Crystal; System; Functional; Remark; Result
α-cristobalite SiO2(101) surface with 4.9 single silanol groups/nm²; "reaction Si-O-H* + SiH3(NiPr2) → Si-O-SiH3* + HNiPr2 (next cycle's ligand exchange; following O-H* + SiCl4 → O-SiCl3* + HCl and then O-SiCl3* + H2O → O-SiCl2(OH)* + HCl and then O-SiCl2(OH)* + H2O → O-SiCl(OH)2* + HCl and then O-SiCl(OH)2* + H2O → O-Si(OH)3* + HCl; the grafted Si is bonded to one O of the surface), 1.63 nm² surface cell"; HSE06-D3(BJ)//r2SCAN+rVV10; -; "calculated thin-slab E_g including surface states prior to reaction 7.65 eV; vacuum-aligned highest occupied eigenvalue of the initial slab -8.90 eV; E_LUMO − E_vac of the slab before reaction -1.25 eV; calculated E_LUMO − E_HOMO of the thin slab after the step (surface states counted, any volatile product removed) 7.20 eV; vacuum-referenced highest occupied level of the reacted slab once any volatile product has desorbed -8.69 eV; slab LUMO energy relative to vacuum after the reaction step (any gaseous product removed) -1.50 eV"
Si0.5Ge0.5(100)-2×1 with one H saturating the dangling bond of each dimer atom; "etch step (*Ge)GeH3 + *Ge-H → *Ge + *Ge + GeH4(g) (GeH4 leaving, with a neighbour's H; once the site has reacted with 2 H2), 1.22 nm² supercell"; HSE06-D3(BJ)//r2SCAN+rVV10; "its k-points omit Γ, so the gap may be too wide; one random arrangement of the alloy"; "calculated E_g of the thin slab before reaction, surface states included 2.19 eV; pre-reaction highest occupied energy level of the slab with respect to vacuum -5.31 eV; vacuum-aligned LUMO level of the starting slab -3.12 eV; calculated HOMO–LUMO gap of the thin slab at the transition state, including surface states 0.92 eV"
amorphous Si2N2O with 1.7 NH2, 3.4 OH and 3.4 NH per nm²; "etch step (*NH)(*O)Si(OH)2 + H2O(g) + H2O(g) → (*NH)Si(OH)3 + *OH + H2O(g) (H2O breaking the Si-O back bond, with a second H2O as the proton's relay; once the site has reacted with 1 H2O), at the Si that starts bonded to O at 1.62, O at 1.63, O at 1.66 and N at 1.71 Å, whose 1.66 Å bond breaks, 1.18 nm² cell"; r2SCAN+rVV10; "one patch of a glass that a learned potential made; one site of one small amorphous model; the surface is metastable, as it has a lower form"; calculated E_g of the thin slab before reaction, surface states included 4.39 eV
(2×1) Si(100) with one hydrogen atom chemisorbed on each atom of the surface dimers; etch step (*Si)2(*SiH)Si• + Cl2(g) → (*Si)2(*SiH)SiCl + Cl(g) (the dangling bond taking Cl from Cl2), 1.18 nm² supercell; HSE06-D3(BJ)//r2SCAN+rVV10; its k-points omit Γ, so the gap may be too wide; "calculated E_g of the thin slab before reaction, surface states included 1.48 eV; pre-reaction highest occupied energy level of the slab with respect to vacuum -5.30 eV; vacuum-aligned LUMO level of the starting slab -3.83 eV"
amorphous Si3N4 with surface concentrations [F] = 4.3 nm⁻² and [NH] = 4.3 nm⁻²; etch step F2(g) → F (on a further H) + F (on a further Si), with the surface's N-Si and Si-N and N-H and Si-N parted, which frees HF, with the surface's N-Si, N-Si and N-N formed (the first reaction of F2 near the Si-N back bond (to *NH) of (*N)2(*NH)SiF), at a site with one Si that starts bonded to F at 1.59, N at 1.69, N at 1.80 and N at 1.84 Å, 1.16 nm² cell; r2SCAN+rVV10; "one patch of a glass that a learned potential made; one site of one small amorphous model; the surface is metastable, as it has a lower form"; calculated E_g of the thin slab before reaction, surface states included 4.04 eV
AlN(0001) with F:Al(top) = 3:4; etch step *AlF2 + *N + HF(g) + HF(g) → *AlF2-F + *N-H + HF(g), where F is shared with Al (HF splitting its H-F bond over AlF2 and N, with a second HF as the proton's relay), 1.00 nm² supercell; HSE06-D3(BJ)//r2SCAN+rVV10; "one edge is a state of the slab's back; the polar slab has an unscreened field"; "calculated E_g of the thin slab before reaction, surface states included 3.95 eV; pre-reaction highest occupied energy level of the slab with respect to vacuum -9.03 eV; vacuum-aligned LUMO level of the starting slab -5.08 eV"
hydrogen-terminated germanium (111) with one Ge-H bond per top-layer atom; "etch step (*Ge)2GeF2 + HF(g) + H2O(g) → (*Ge)GeF3 + *GeH + H2O(g) (HF breaking the Ge-Ge back bond, with H2O as the proton's relay; once the site has reacted with 1 HF), 1.25 nm² supercell"; HSE06-D3(BJ)//r2SCAN+rVV10; its k-points omit Γ, so the gap may be too wide; "calculated E_g of the thin slab before reaction, surface states included 1.89 eV; pre-reaction highest occupied energy level of the slab with respect to vacuum -5.38 eV; vacuum-aligned LUMO level of the starting slab -3.49 eV; calculated HOMO–LUMO gap of the thin slab at the transition state, including surface states 1.69 eV; calculated post-step slab gap (thin slab, incl. surface states, free of gaseous products) 1.85 eV; vacuum-referenced energy of the slab's highest occupied state after reaction and desorption of any volatile product -5.64 eV"
m-HfO2(-111) surface, adsorbate-free; reaction SiH4 → SiH3* + H* (dissociative adsorption), 1.31 nm² surface cell; HSE06-D3(BJ)//r2SCAN+rVV10; -; "calculated thin-slab E_g including surface states prior to reaction 5.62 eV; vacuum-aligned highest occupied eigenvalue of the initial slab -7.55 eV; E_LUMO − E_vac of the slab before reaction -1.94 eV; calculated HOMO–LUMO gap of the thin slab at the TS (including surface states) 4.59 eV; calculated band gap of the thin slab with adsorbed products (surface states included) 4.41 eV"
bare α-Al2O3(1-102); etch step PF3(g) → F (on 1 Al) + PF2 (on 2 Al and 1 O) (PF3 breaking its P-F bond), 1.22 nm² cell; r2SCAN+rVV10; the saddle covers only a later part of the step; calculated HOMO–LUMO gap of the thin slab at the transition state, including surface states 4.77 eV
hydroxylated monoclinic ZrO2(-111) surface bearing 4.5 bridging OH per nm²; reaction O-H* + Ti(OiPr)4 → O-Ti(OiPr)3* + iPrOH (first ligand exchange), 1.33 nm² surface cell; HSE06-D3(BJ)//r2SCAN+rVV10; -; "calculated thin-slab E_g including surface states prior to reaction 5.54 eV; vacuum-aligned highest occupied eigenvalue of the initial slab -7.23 eV; E_LUMO − E_vac of the slab before reaction -1.69 eV; calculated HOMO–LUMO gap of the thin slab at the TS (including surface states) 4.68 eV; calculated E_LUMO − E_HOMO of the thin slab after the step (surface states counted, any volatile product removed) 5.39 eV; vacuum-referenced highest occupied level of the reacted slab once any volatile product has desorbed -6.80 eV"